| crystal | case | theory | remark | result |
|---|---|---|---|---|
| Si in the symmetric tilt Σ3(111)/[1$\bar{1}$0] GB of fcc Al | solute concentration at the boundary of 1 atom/0.83 nm² | DFT (r2SCAN) | not checked against measurements | free-surface segregation energy, ΔE$_{seg}$^FS, relative to substitutional solute in bulk Al, for the lowest-energy site on either fracture surface (negative = segregation favored) -0.14 eV |
| Sn at the coincidence interface of Al(111) with Al2-terminated α-Al2O3(0001) | area per solute 0.83 nm², supercell with 3:1 surface cells, rotation angle 30°, in-plane strains in Al$_{2}$O$_{3}$ of 2.8% and 2.8% | DFT (r2SCAN) | not checked against measurements; an idealized interface, with no sites tried inside the Al2O3; the interface's composition is only metastable; the fracture surfaces are metastable; the host has moments that may be an artifact; the conductor would break within itself first | free-surface segregation energy of a solute from a substitutional site in bulk Al to the Al$_{2}$O$_{3}$ fracture surface (negative if bound) -1.56 eV |